{"formula": "rutile TiO₂", "case": "aluminum–vacancy complex (Al_Ti–V_O), charge 0, spin 1/2, about C1 symmetry, nucleus: O with 3 Ti at 1.86 to 2.00 Å, 2.0 Å from the atom with the most spin", "xc": "HSE06", "remark": "the sign means little, as η is near 1", "e²qQ/h for ¹⁷O [MHz]": 1.24, "electric field gradient asymmetry parameter": 0.92}
{"formula": "diamond cubic Si", "sg": "Fd-3m", "case": "Zn on Si's site next to Zn on Si's site, charge -2", "xc": "r²SCAN", "remark": "such values missed their lab check; one k-point can split like atoms by about 0.3 eV; the frozen core may make Si's shifts 10 to 20% too large", "initial-state Si 2p BE shift vs. the perfect crystal (avg. of 6 atoms, 3.0 Å from defect center) [eV]": -1.09, "initial-state Si 2p BE shift vs. the perfect crystal (avg. of 3 atoms, 4.1 Å from defect center) [eV]": -0.61, "initial-state Si 2p BE shift vs. the perfect crystal (avg. of 6 atoms, 4.8 Å from defect center) [eV]": -0.46}
{"formula": "substitutional defect (NH₃)_S in an unsupported 2H-MoS₂ monolayer", "xc": "HSE06", "remark": "the same atoms are lower as another defect; may be a broken-symmetry spin state; such sites, shapes and spins missed their lab check", "total magnetic moment (spin only) in charge state 0 [Bohr magnetons]": 0.0}
{"formula": "amorphous InGaZnO₄ quenched at 270 K/ps", "case": "Ga atom (bonded to 4 O; 3.80 Å from the defect) at interstitial H (charge -1; as a hydroxyl; nearest metals Zn at 2.6 Å, In at 2.6 Å, In at 2.7 Å, Ga at 3.0 Å and In at 3.4 Å)", "xc": "r²SCAN", "remark": "such values missed their lab check; a learned potential made the glass; metals trap two of the electrons, and in HSE06 such forms are almost never as stable as charge +1", "⁷¹Ga quadrupolar coupling constant C_Q [MHz]": -15.4, "quadrupolar asymmetry parameter ηQ": 0.29}
{"formula": "Zn + Zn system (two neutral atoms in free space)", "case": "lowest electronic state found, spin-unrestricted", "xc": "scalar-relativistic LDA", "remark": "unlike r2SCAN's", "Nα − Nβ at R = 0.45 Å": 0.00, "Nα − Nβ at R = 1.3 Å": 0.00, "Nα − Nβ at R = 1.4 Å": 0.00}
{"formula": "an adlayer of CH3C on Mo/N-terminated β-Mo2N(001)", "case": "1.08 nm² cell", "xc": "rev-vdW-DF2", "remark": "not checked against measurements", "mean energy of formation per adsorbate from CH₄(g) and H₂(g) at 0.9 per nm² [eV]": 0.92, "mean energy of formation per adsorbate from CH₄(g) and H₂(g) at 1.9 per nm² [eV]": 1.04, "mean energy of formation per adsorbate from CH₄(g) and H₂(g) at 2.8 per nm² [eV]": 1.11, "mean energy of formation per adsorbate from CH₄(g) and H₂(g) at 4.6 per nm² [eV]": 1.25, "mean energy of formation per adsorbate from CH₄(g) and H₂(g) at 5.6 per nm² [eV]": 1.33, "mean energy of formation per adsorbate from CH₄(g) and H₂(g) at 6.5 per nm² [eV]": 1.55}
{"formula": "Cu vacancy on Al/Cu-terminated D513 Cu2Al3(11-20)", "case": "ideal cut", "xc": "PBEsol + transition-state theory with r2SCAN vibrations", "remark": "the same calculation in r2SCAN missed its lab check on pure metals' adatoms; this ideal face wouldn't be stable in equilibrium", "log10 of the surface-defect hopping diffusivity in cm²/s at 300 °C, parallel to [001]": -11.7, "log₁₀ δD (surface mass transport, cm³/s, 100 °C, along [001], stoichiometric)": -30.4, "log₁₀ δD (surface mass transport, cm³/s, 300 °C, along [001], stoichiometric)": -23.0, "log₁₀ δD (surface mass transport, cm³/s, 400 °C, along [001], stoichiometric)": -20.9}
{"formula": "adsorbate-free Mo (110) facet", "case": "C atom (bonded to N and 2 C, and to Mo of the surface; C-N 1.40 Å, C-C 1.41 to 1.45 Å, C-surface Mo 2.19 Å) of intact adsorbed benzotriazole, coverage 0.89 per nm²", "xc": "RPBE ΔSCF on r2SCAN+rVV10 geometries", "remark": "not checked against measurements", "core-level C 1s binding-energy shift (relative to C bonded to N and 2 C in gaseous benzotriazole, 1.38, 1.40 and 1.41 Å from its heavy neighbours, after adding the adsorbate-free surface's work function) [eV]": -1.21}
{"formula": "a-InZnO (In:Zn = 1:3)", "case": "Zn atom (neighbours O at 1.96, 2.01 and 2.03 Å; H at 1.67 Å; nearest metal Zn at 2.83 Å; 1.67 Å from the defect) at an O vacancy holding one H (charge +1; as H on metal; the missing O was bonded to 1 In and 3 Zn; nearest metals Zn at 1.9 Å, Zn at 1.9 Å, Zn at 2.5 Å, In at 2.7 Å and In at 3.3 Å)", "xc": "LAK on r2SCAN geometries", "remark": "such values missed their lab check; a learned potential made the glass; the structure isn't a minimum in HSE06", "C_Q (e²qQ/h) of ⁶⁷Zn [MHz]": 17.1, "quadrupolar asymmetry parameter ηQ": 0.57}
{"formula": "aqueous cleavage of the Al-O bond of [C2H8AlO8]⁺ (SMILES O=C1[O][Al+:1](<-[OH2])(<-[OH2])(<-[OH2])(<-[OH2:2])[O]C1=O, between its mapped atoms) by water", "case": "3 further explicit waters, in pure water, water exchange", "xc": "B3LYP-D4/C-PCM", "remark": "this method missed its lab check; ωB97M-V's barriers on metals are below measured ones", "Gibbs free energy rise ΔG (25 °C, between the two barrier-defining points of ωB97M-V) [kJ/mol]": 32.5}
{"formula": "amorphous 1:1:2 indium-gallium-zinc oxide", "case": "Ga atom (with a share of the trapped electrons; neighbours O at 1.90, 1.93 and 2.06 Å; nearest metal Zn at 2.67 Å; 3.5 Å from the defect) at an O vacancy holding one H (charge -1; as H on metal; the missing O was bonded to 2 Ga and 1 Zn; nearest metals Ga at 1.6 Å, Zn at 2.0 Å, In at 3.0 Å, Zn at 3.2 Å and Zn at 3.4 Å)", "xc": "LAK on r2SCAN geometries", "remark": "such values missed their lab check; a learned potential made the glass; it may ionize in a larger cell; metals trap two of the electrons, and in HSE06 such forms are almost never as stable as charge +1; includes a lasting rearrangement of the glass; the sign means little, as η is near 1", "⁷¹Ga quadrupolar coupling constant C_Q [MHz]": 21.5, "quadrupolar asymmetry parameter ηQ": 0.91}
{"formula": "pair of neutral Nb and Ru atoms in vacuum", "case": "lowest electronic state found, spin-unrestricted", "xc": "scalar-relativistic r2SCAN", "Nα − Nβ at R = 0.8 Å": 1, "Nα − Nβ at R = 0.9 Å": 1, "Nα − Nβ at R = 1 Å": 1, "Nα − Nβ at R = 1.1 Å": 1, "Nα − Nβ at R = 1.2 Å": 1, "Nα − Nβ at R = 1.3 Å": 1}
{"formula": "4H-SiC", "case": "boron–vacancy complex (B_Si–V_C), in its lowest form at each charge", "xc": "r²SCAN", "remark": "not checked against measurements", "algebraically smallest eigenvalue of Pij, the elastic dipole tensor, in the -1 charge state with EF at the valence-band edge (positive if the crystal expands) [eV]": -26.7, "middle principal elastic dipole moment at charge -1, Fermi level at VBM (sign convention: positive expands the crystal) [eV]": -5.5, "maximum principal elastic dipole, charge -1, EF − E_VBM = 0 (positive for expansion) [eV]": 4.7}
{"formula": "HCOF + F⁻ channel of DEA to gaseous CHF₂O", "case": "parent molecule: difluoromethoxy radical", "xc": "PBE0-D3(BJ)//ωB97X-D3(BJ)", "remark": "not checked against measurements", "reaction threshold energy from thermochemistry at 0 K [eV]": -1.97}
{"formula": "Zn-Hf co-doped wurtzite GaN with 25% Zn and 25% Hf on the cation sites", "case": "stress-free, one quasi-random Ga24Zn12Hf12N48 cell, single domain", "xc": "r²SCAN", "remark": "the same calculation in r2SCAN+rVV10 missed its lab check", "piezoelectric coefficient d33 [pm/V]": 18.4, "piezoelectric coefficient d31 [pm/V]": -6.6, "piezoelectric coefficient d15 [pm/V]": -3.3, "d33,f (clamped film, along c) [pm/V]": 11.00}
{"formula": "TS for the homogeneous vapor-phase exchange of ligands that converts SiH₃N(CH₃)₂ and AlCl₃ into SiH₂ClN(CH₃)₂ and AlHCl₂", "case": "singlet path", "xc": "ωB97X-D3(BJ)", "breaking silicon–hydrogen bond distance [angstrom]": 1.77, "MBO of the breaking Si–H bond": 0.39, "breaking aluminum–chlorine bond distance [angstrom]": 2.19, "MBO of the breaking Al–Cl bond": 0.81, "interatomic distance R(Si-Cl) of the incipient bond [angstrom]": 2.48, "Mayer bond order of the developing silicon–chlorine bond": 0.48}